First-principles data

| crystal | case | theory | effective coordination number around Mg | average bond distance of Mg to its bonded neighbors [Å] | effective coordination number around Hf | average bond distance of Hf to its bonded neighbors [Å] | effective coordination number around Zr | average bond distance of Zr to its bonded neighbors [Å] |
|---|---|---|---|---|---|---|---|---|
| antipolar orthorhombic (Pbca) Hf0.5Zr0.5O2 with Mg on 6.25% of the cation sites and compensating vacancies on 3.12% of the O sites | clamped to the polar phase's (111) plane at 0% biaxial strain, in its own lowest orientation, one quasi-random Hf15Zr15Mg2O62 cell | r2SCAN+rVV10 | 5.6 | 2.118 | 6.7 | 2.127 | 6.6 | 2.144 |